Simulation summary

[RPBE on r2SCAN+rVV10 geometries] shorted metal-ferroelectric-metal structure of Pca2_1 Hf0.5Zr0.5O2(001) with W(110) as top and bottom electrodes, 8 cation planes thick, ordered alloy, bcc W strained to fit the film, abrupt single-domain model, polarization counted from cubic fluorite, with Mo in place of all the outermost cations and 1 O added for each outermost cation at its top interface, polarized away from the top interface (remark: not checked against measurements; sensitive to spin): out-of-plane electric field in the film (negative if it opposes the polarization) = -0.9 MV/cm
[r2SCAN on r2SCAN+rVV10 geometries] hydroxylated (-111) surface of monoclinic HfO2 (2.3 terminal OH/nm², 2.3 bridging OH/nm², 2.3 H2O/nm²), N atom (in C4H13N2Si; bonded to 2 C and Si, and to Hf of the surface) of the adsorbed product of the step O-H* + SiH(NMe2)3 → O-SiH(NMe2)2* + HNMe2, surface coverage 0.76 nm⁻² (remark: the product may have lower forms): Bader charge of N (ground state) = -1.50 e, Bader charge of N (with the core hole, counting its charge) = -1.32 e, adsorbate's gain of Bader electrons with the core hole (which overstates the charge transfer) = 0.19
[hybrid DFT (HSE06)] C dangling bond on a top-layer C_Si antisite back-bonded to three C atoms near the polar-face SiO2/4H-SiC interface (model 4), 0.9 Å into the 4H-SiC from interface 1, the Si face, (0001), of 4H-SiC against SiO2, total charge -1, reaction: C-H → bare C + H in a nearby bond (remark: one path at one site in one model; the bonds that change differ from those named; the products have a lower arrangement; this method missed its lab check): energy of the final state relative to the neutral passivated site alone and an electron at the conduction edge of 4H-SiC = 3.71 eV
[r2SCAN + Boltzmann transport with a constant relaxation time] monoclinic Ta4Pd3Te16 (C2/m), structure optimized with r2SCAN, axes chosen so that a > c > b (remark: this method missed its lab check on Hall coefficients for a constant mean free path; without dispersion, so weakly bound layers or chains may lie too far apart; the mean Hall coefficient's sign depends on the scattering that is assumed; may not be converged; so anisotropic that a polycrystal's value can lie far from the mean): ordinary weak-field Hall coefficient at 295 K (negative if electron-like) (averaged over directions) = -1.71 ×10⁻¹⁰ m³/C
[r2SCAN-D4//ωB97X-D3(BJ)] product complex of the gas-phase silylation MoH2(EtCp)2 + SiH4 → MoH2(EtCp)(SiH3) + EtCpH, singlet; EtCpH: 1-ethylcyclopentadiene (remark: not checked against measurements): enthalpy at 298 K relative to the separated reactants = 0.4 kJ/mol
[rev-vdW-DF2] solid Ga2(C7H16NO)2(tBu)4 (C7H16NO has SMILES CC(C)(C)NCCC[O-]), ordered model of a disordered molecular solid, C2/c symmetry, primitive-cell Z = 4: density = 1.208 g/cm³, lattice constant along the unique axis = 11.119 Å
[hybrid DFT (HSE06)] substitutional nitrogen (N_O) near the interface in an amorphous Al2O3-on-InGaZn4O7 stack, both layers amorphous, z = 2.2 Å into a-InGaZn4O7 (z = 0 at interface 1), bonding neighbors: 4 Zn (remark: one site in one model; includes a wider rearrangement of the stack; this method missed its lab check; includes rebonding): mass-weighted displacement ΔQ between the charge states (+4/0) = 31.3 amu^½ Å
[r2SCAN+rVV10] amorphous TiSi2O6 network, one NH3 molecule, at one cell's bottleneck, in a ring of 1 Ti, 5 Si and 6 O atoms, centred 1.66 Å from the nearest atom of the undisturbed glass, closest contact H to O 1.76 Å (remark: a learned potential made the glass; one of the path's saddles is unconfirmed, so the barrier may be too low; a lower path may be missing): length of the hop over the barrier = 4.5 Å, largest net move of an atom of the glass in the hop over the barrier = 0.6 Å, barrier of that single hop from its shallower side (at coarser settings) = 0.95 eV, barrier of that single hop from its deeper side (at coarser settings) = 1.43 eV
[PBEsol (partly with r2SCAN force constants) + T-matrix and Boltzmann transport] rutile SnO2, Fe_i defect, charge state +2, 4 unpaired electrons, free-carrier scattering neglected, defect concentration 1 × 10²⁰ cm⁻³, directionally averaged (remark: the same calculation in r2SCAN missed its lab check on dopants that give free carriers; the defect's scattering is probably a little low; leaves out scattering by the defect's spin or reorientation): lattice thermal conductivity at 300 K (with only the defect's force-constant change, as if it had no mass) = 25.4 W/(m K)
[G0W0@ωB97X-D3(BJ)//ωB97X-D3(BJ)] gaseous InEtCl2, name: dichloro(ethyl)indium: binding energy of occupied level 1 (counted from the highest, with levels of like energy grouped) = 10.4 eV
[DFT (r2SCAN)] amorphous In-Zn-O with In:Zn = 5:1, In atom (bonded to 6 O and 1 H; to 6 O without the defect; 2.06 Å from the defect) at an O vacancy holding one H (charge +1; as H on metal; the missing O was bonded to 3 In and 1 Zn; nearest metals In at 1.8 Å, In at 2.0 Å, Zn at 2.2 Å, In at 2.4 Å and In at 3.4 Å) (remark: not checked against measurements; a learned potential made the glass; includes a lasting rearrangement of the glass; without the cell's charged background, about 0.2 eV higher per unit of positive charge; with the core hole its sign may differ): initial-state In 1s binding-energy shift (relative to its element's mean in the defect-free film) = 0.24 eV, initial-state In 1s binding-energy shift (relative to the same atom without the defect) = 0.33 eV
[DFT (r2SCAN)] amorphous In-Ga-O with In:Ga = 3:1, O atom (bonded to 2 In and 1 Ga; 2.74 Å from the defect) at an O vacancy (charge +2; the missing O was bonded to 2 In and 1 Ga; nearest metals In at 2.3 Å, Ga at 2.3 Å, In at 2.4 Å, Ga at 3.2 Å and In at 3.4 Å) (remark: not checked against measurements; a learned potential made the glass; includes a lasting rearrangement of the glass; without the cell's charged background, about 0.2 eV higher per unit of positive charge; with the core hole its sign may differ): initial-state O 1s binding-energy shift (relative to its element's mean in the defect-free film) = -0.07 eV, initial-state O 1s binding-energy shift (relative to the same atom without the defect) = 0.11 eV
[ωB97M-V/SMD//B3LYP-D4] NH4⁺-assisted Zr–O cleavage by aqueous HF2⁻ in the Zr(OH)3-OZr(OH)3 model of ZrO2, microsolvated by 3 additional H2O, c(preassociated etchant) = 1 mol/L, entering ligand first adds to the metal center (remark: this method missed its lab check; the metal has fewer neighbors than in many solids, so may react far more easily than its film; the metal may hold too few waters; ωB97M-V's barriers on metals are below measured ones; forms with a further bridge, which can be much lower, were left out): gas-phase electronic part of the Gibbs energy barrier at 25 °C = 42.2 kJ/mol, continuum solvation part of the Gibbs energy barrier at 25 °C = 15.8 kJ/mol, zero-point part of the Gibbs energy barrier at 25 °C = -6.1 kJ/mol, thermal enthalpy part of the Gibbs energy barrier at 25 °C = 0.8 kJ/mol, entropic (-TΔS) part of the Gibbs energy barrier at 25 °C = -5.0 kJ/mol
[optB88-vdW//rev-vdW-DF2] reaction Ru(EtCp)(dmpd)* → Ru(cyclo[C(CH2CH3)CCHCHCH])(dmpd)* + H* on Ru(10-15) precovered with 1.2 (EtCp) per nm², 1.69 nm² cell, dmpd: 2,4-dimethylpentadienyl (remark: the same calculation in rev-vdW-DF2 missed its lab check on clean surfaces' barriers): activation barrier from the adsorbed reactant = 1.21 eV, energy of the transition state relative to the gas-phase reactant = -2.65 eV
[binary-encounter-Bethe (BEB) theory on G0W0 levels//ωB97X-D3(BJ)] gaseous PCl4, name: phosphorus tetrachloride (remark: not checked against measurements): total electron-impact ionization cross section at 70 eV = 16.8 Å², total electron-impact ionization cross section at 100 eV = 16.0 Å², total electron-impact ionization cross section at 200 eV = 12.3 Å², total electron-impact ionization cross section at 500 eV = 6.96 Å², total electron-impact ionization cross section at 1000 eV = 4.15 Å²
[optB88-vdW//rev-vdW-DF2] SiH3Cl* → SiH3* + Cl* on Ru/Si-terminated CsCl-type RuSi(110) with 14.4 Si/nm² preadsorbed, surface cell area 0.97 nm² (remark: the same calculation in rev-vdW-DF2 missed its lab check on clean surfaces' barriers; the surface itself rearranges): reverse activation barrier from the separately adsorbed products = 1.55 eV